First-principles data

Q: What does r2SCAN+rVV10 give for the reaction OH* + Si(nBu)(OH)3 → C4H11O3Si* + H2O (Si(nBu)(OH)3 = butyltrihydroxysilane) on methylated amorphous SiO2 (a model of SiOCH), with 2.8 Si-CH3 and 1.4 OH per nm² (1.45 nm² cell) (remark: this method missed its lab check on barriers; one patch of a glass that a learned potential made; the slab may have a lower form)?
A: The activation energy from the adsorbed state is 1.44 eV and the transition-state energy relative to the separated reactants is 0.33 eV.

Q: What does RPBE//r2SCAN+rVV10 give for the etch step (*Si)SiH2Cl → *SiH + SiHCl(g) (SiHCl leaving) on Si(111), with one H on each top Si atom (1.15 nm² cell) (remark: r2SCAN+rVV10 missed its lab check on barriers; the products lie above the transition state; the saddle covers only part of the step)?
A: The activation barrier is 1.70 eV and the overall barrier height with desorption, max(Ej − Ei) for state j after state i is 1.81 eV.